Calculated properties

CaPdPb (P6̄2m)
functional: r2SCAN, from the optical spectrum
ħω_p (Drude): 3.69 eV